According to mBEEF, Ti₆CoSe₂ (P-62m) has a formation energy per atom of -0.7 eV/atom. At the rVV10 level, Cu₂Ga₂S₃Se (Cm) shows a formation energy per atom of -0.5 eV/atom. At the PBEsol level, CsKLiInCl₆ (P3m1) shows a formation energy per atom of -1.7 eV/atom. At the PET-OMAD-S (machine-learned potential) level, Au₃B₂ (R-3c) shows a formation energy per atom of 0.5 eV/atom. According to PET-MAD-S 1.6+D3(BJ) (machine-learned potential), SbSF (Pnma) has a formation energy per atom of -1.3 eV/atom. At the r2SCAN+D3(BJ)-ATM level, ScTaO4 (C2/c) (remark: doubtful: it includes the strain energy of another functional's geometry) shows a formation energy per atom of -3.5 eV/atom. At the MACE-MPA-0 (machine-learned potential) level, Ca₃Nb₂O₈ (R-3m) shows a formation energy per atom of -3.0 eV/atom. According to LDA, MgInF6 (Fm-3m) has a formation energy per atom of -2.6 eV/atom.